First-principles data

Crystal	Case	Functional	Remark	Result
In-Ga-Zn oxide (amorphous, 2:3:1 metal atomic ratio)	Ga atom (neighbours O at 1.81, 1.85, 1.85 and 1.94 Å; nearest metal In at 3.05 Å; 2.7 Å from the defect) at interstitial H (charge +1; as a hydroxyl; nearest metals Ga at 2.5 Å, In at 2.6 Å, Ga at 2.7 Å, In at 2.9 Å and Ga at 2.9 Å)	LAK on r²SCAN geometries	such values missed their lab check; a learned potential made the glass	quadrupole coupling C_Q of ⁷¹Ga 19.0 MHz; field-gradient asymmetry η 0.48
In-Ga-Zn oxide (amorphous, 1:1:2 metal atomic ratio)	Ga atom (neighbours O at 1.83, 1.83, 1.83 and 1.93 Å; nearest metal Ga at 2.90 Å; 2.41 Å from the defect) at interstitial H (charge +1; as a hydroxyl; nearest metals Ga at 2.4 Å, Zn at 2.5 Å, Ga at 2.7 Å, Zn at 2.8 Å and In at 2.9 Å)	r²SCAN	such values missed their lab check; a learned potential made the glass	quadrupole coupling C_Q of ⁷¹Ga 18.1 MHz; field-gradient asymmetry η 0.34
amorphous Ga2O3	Ga atom (bonded to 4 O at 1.78 to 1.93 Å), defect-free, quenched sample 7	HSE06 on r²SCAN geometries	such values missed their lab check; a learned potential made the glass	quadrupole coupling C_Q of ⁷¹Ga 25.8 MHz
amorphous Ga-Zn oxide (Ga:Zn = 1:1)	Ga atom (bonded to 4 O at 1.81 to 1.87 Å), defect-free, quenched sample 7	r²SCAN	such values missed their lab check; a learned potential made the glass	quadrupole coupling C_Q of ⁷¹Ga 16.9 MHz; field-gradient asymmetry η 0.40